{"compound": "tetragonal BaAg2Sb2", "space_group": "P4/nmm, No. 129", "system": "(110) slab, 9.5 Å thin film", "method": "HSE06", "density of states N(E) averaged over approximately EF ± 0.2 eV [states/eV per atom]": 0.407}
{"compound": "rock-salt UAs", "system": "(001) slab, 11.4 Å thin film", "method": "r2SCAN", "density of states N(E) averaged over approximately EF ± 0.2 eV [states/eV per atom]": 1.639, "spin polarization P close to the Fermi level [%]": 79.26, "max. atomic spin moment ms [μB]": 2.455}
{"compound": "orthorhombic MgLaNiAl", "space_group": "Cmc2_1, No. 36", "system": "(110) slab, 11.9 Å thin film", "method": "HSE06", "density of states N(E) averaged over approximately EF ± 0.2 eV [states/eV per atom]": 0.445}
{"compound": "tetragonal CaNi2Ga2", "space_group": "I4/mmm, No. 139", "method": "LDA", "density of states N(E) averaged over approximately EF ± 0.2 eV [states/eV per atom]": 0.615}
{"compound": "Ti3TaRu4", "space_group": "P4/mmm", "system": "(110) surface, 8.7 Å film", "method": "PBEsol", "density of states N(E) averaged over approximately EF ± 0.2 eV [states/eV per atom]": 0.716}
{"compound": "tetragonal Ta5W4Pd", "space_group": "P4/mmm, No. 123", "system": "(101) slab, 12.7 Å thin film", "method": "r2SCAN", "density of states N(E) averaged over approximately EF ± 0.2 eV [states/eV per atom]": 0.757}
{"compound": "hexagonal La3CoGa3Ge2", "space_group": "P-62m, No. 189", "system": "(10-10) slab, 12.4 Å thin film", "method": "r2SCAN", "density of states N(E) averaged over approximately EF ± 0.2 eV [states/eV per atom]": 0.362, "spin polarization P close to the Fermi level [%]": 11.75, "max. atomic spin moment ms [μB]": 0.780}
{"compound": "tetragonal IrCuZnGa", "space_group": "I-4m2, No. 119", "system": "(100) slab, 9.5 Å thin film", "method": "LDA+SOC", "density of states N(E) averaged over approximately EF ± 0.2 eV [states/eV per atom]": 0.363}